At the SCAN level, Al₃NiRu₂ (P4/mmm) shows a theoretical bandgap of 0.00 eV.
At the PBEsol+DMFT level, V₂NbCr₃N₆ (P3m1) shows a largest persistent d-electron local moment in the paramagnet of 2.212 μB and an instantaneous d-shell moment (maximum over sites) of 2.658 μB.
According to OFR2, Ba3CaRu2Se9 (P-3m1) has a cell volume per atom of 26.2 Å3/atom.
According to HSEsol, Cu₃Se₂ (R32) has a second-order elastic constant C33 of 105.7 GPa, a second-order elastic constant C44 of 24.56 GPa, a Poisson's ratio (Hill) of 0.354, a longitudinal wave speed cL in a polycrystal of 4.032 km s⁻¹, a transverse wave speed cT in a polycrystalline solid of 1.917 km s⁻¹ and a Debye temperature (elastic) of 252.8 K.
At the r2SCAN+SOC level, PtSn₂VS₈ (P2/m) (uniaxial strain ε = -3.6% along [100]) shows a net spin moment of 0.08 μ_B/atom.
At the HSE06 hybrid DFT level, NiIr2Cu3 (Pmmm) (remark: without LO-TO splitting) shows a highest-frequency Γ mode without LO–TO splitting of 236 1/cm.
According to r2SCAN-L, Al₂Bi₂BaO₇ (R32) (uniaxial strain ε = -3% along [0001]) has an E(ε) − E(0) of 3.794 meV atom⁻¹ and a uniaxial stress σ (positive in tension) of -2.153 GPa.
According to GGA-PBEsol, Bi₂Zn₂KCs (P-3m1) has a calculated density of 5.638 g/cm³, a mean NN distance of 3.086 angstrom, an a of 4.671 angstrom, a cell parameter along the c axis of 11.23 angstrom and a mean Bi-site bond distance (CN = 3) of 2.699 angstrom.